Calculated properties

Within r2SCAN+rVV10, K2UOS3 in Immm is found to have an electrons per atom (filled shells, O 2p) of 4.4, a band centre from the valence band top (filled shells, O 2p) of -3.94 eV, an electrons per atom (filled shells, S 3p) of 4.6 and a band centre from the valence band top (filled shells, S 3p) of -1.39 eV.